Calculated properties

- 3C-SiC [F-43m], B on C's site next to a vacancy of C, 3C polytype, charge 0, spin 1/2, about Cs symmetry, nucleus: Si with 3 C at 1.86 to 1.91 Å, 3.19 Å from the atom with the most spin, mean of 2 alike: r2SCAN on HSE06 geometries (remark: the isotropic part lacks core polarization) ²⁹Si isotropic hf coupling (Axx + Ayy + Azz)/3 -132 MHz, axial spin-dipolar term b of the ²⁹Si A-tensor (A∥ = a_iso + 2b) -16.4 MHz
- diamond cubic Si [Fd-3m], Zn on Si's site next to interstitial Li, charge 0, spin 1/2, about C1 symmetry, nucleus: Si with 4 Si at 2.35 to 2.36 Å, 3.81 Å from the atom with the most spin: HSE06 hybrid DFT (remark: probably depends on the cell's size; the isotropic part lacks core polarization) ²⁹Si isotropic hf coupling (Axx + Ayy + Azz)/3 -6.70 MHz, axial spin-dipolar term b of the ²⁹Si A-tensor (A∥ = a_iso + 2b) -3.52 MHz